Formula; System; Functional; Remark; Result
amorphous HfO2 film on amorphous In2O3; "O atom (bonded to 1 S at 1.51 Å and 2 Hf at 2.27 to 2.35 Å; bonded to the added S; 1.5 Å into the amorphous HfO2 from the interface) at an O vacancy with added S (charge +6; 2.2 Å into the amorphous HfO2 from the interface) in a stack"; HSE06 ΔSCF; "atoms' shifts narrowly missed their lab check; one small model of the interface; includes a wider rearrangement of the stack; includes this model's interface dipole"; O 1s chemical shift from the average binding energy in the bulk-like region of the amorphous In2O3 in the absence of the defect 3.48 eV
reaction Rh(acac)3* → Rh(CH3C(O)CC(CH3)O)(acac)2* + H* on Al/Rh-terminated RhAl(110); acac: acetylacetonate; harmonic transition-state theory on rev-vdW-DF2; "this method missed its lab check on barriers; the barrier may be far too high, as the path may not begin at the reactant's lowest pose"; "lg(k_fwd/s⁻¹) at 200 °C 1.8; lg(k_fwd/s⁻¹) at 300 °C 3.8; lg(k_fwd/s⁻¹) at 400 °C 5.3"
the aqueous cleavage of the In-P bond of In(OH)2(H2O)-PH2 (a cluster model of InP) by HF; 2 further explicit waters, etchant at 1 mol/L, an alternative to the lowest path found, a path on which the metal first binds the new group; DLPNO-CCSD(T)/CBS//B3LYP-D4 plus ωB97M-V/SMD solvation; "this method missed its lab check; the metal has fewer neighbors than in many solids, so may react far more easily than its film; the metal may hold too few waters; ωB97M-V's barriers on metals are below measured ones"; Gibbs free energy of activation ΔG‡ at 25 °C for the greatest climb from the reactants or any previously reached minimum 96.4 kJ mol⁻¹
amorphous In-Zn mixed oxide with a molar In-to-Zn ratio of 2:1; "O atom (bonded to 3 In; 3.74 Å from the defect) at an O vacancy (charge 0; the missing O was bonded to 3 In; nearest metals In at 1.7 Å, In at 2.3 Å, In at 2.5 Å, In at 3.0 Å and In at 3.2 Å)"; HSE06 on r2SCAN geometries; "such values missed their lab check; a learned potential made the glass; the structure isn't a minimum in HSE06"; ¹⁷O quadrupolar coupling constant C_Q 6.04 MHz
β-Si3N4(0001) terminated with 6.0 NH2 and 6.0 NH groups per nm²; "reaction N-SiH2(NHtBu)* + NH2 → N-SiH2(NH2)* + NHtBu (ligand's substitution by a radical; following N-H* + SiH2(NHtBu)2 → N-SiH2(NHtBu)* + tBuNH2; the grafted Si is bonded to one NH of the surface), cell cross-section 1.50 nm² parallel to the surface"; transition-state theory on r2SCAN+rVV10; "not checked against measurements; a barrierless path may exist"; "log10 r (r in s⁻¹ per free site), from the gas phase at 1 Torr and 100 °C 4.0; log10 r (r in s⁻¹ per free site), from the gas phase at 1 Torr and 200 °C 3.7; log10 r (r in s⁻¹ per free site), from the gas phase at 1 Torr and 300 °C 3.4; log10 r (r in s⁻¹ per free site), from the gas phase at 1 Torr and 400 °C 3.3; decadic logarithm of the kinetic constant in 1/s from the starting configuration of the reaction path at 100 °C 11.3; decadic logarithm of the kinetic constant in 1/s from the starting configuration of the reaction path at 200 °C 11.5"
initially bare bixbyite Y2O3(111), after adsorbing 6.2 HBr per nm²; 1.94 nm² cell; r2SCAN+rVV10; a rebuilt layer, which a real surface needn't reach; "Q_Bader (mean, before modification) of surface O that ends up bonded to 1 added H -1.45 e; mean atoms-in-molecules (AIM) Bader charge after the modification for surface O having 1 added H in its coordination shell -1.38 e; mean interatomic distance, prior to modification, along the O–Y back bonds that stay intact, for surface O binding 1 added H 2.199 Å; mean bond distance from surface O carrying 1 added H to its back-bonded Y neighbors, intact bonds, after modification 2.353 Å"
c-indium oxide; V(O)-Ti(In) pair, indium site having 6 oxygen neighbours, mean distance 2.19 Å, excess of spin-up over spin-down worth 1 μB at charge +2 and 0 μB at charge +1, charge +1 relaxed to a metastable form; HISS; "a lower state was found; one charge is never the lowest (negative U); the pair isn't bound at some charges; from an extrapolated curve; such values missed their lab check"; "reorganization energy in charge state +1, from the optimized geometry of charge state +2 0.61 eV; Huang–Rhys factor on the q = +1 potential energy surface, starting from the q = +2 structure 26"
a-HfO2 (6.7 F/nm²); "surface Hf atom (bonded to 3 O and 3 F, and to C of the adsorbate; 2.7 Å below the adsorbate-free surface's top heavy atom) beside intact adsorbed CO, adsorbed at an areal density of 0.84/nm²"; HSE06 ΔSCF on r2SCAN+rVV10 geometries; "its lab check passed, but had no case like this; one small patch, and a learned potential made the glass; the surface is metastable, as it has a lower form; less sure for a transition metal in a compound"; Hf 4f7/2 binding energy shift relative to the substrate peak 0.82 eV